DFT-r2SCAN run on rhombohedral perovskite BaTiO3 (remark: doubtful: it includes the strain energy of another functional's geometry) finished: relative total energy (P4mm phase taken as zero) = -1.46 meV per atom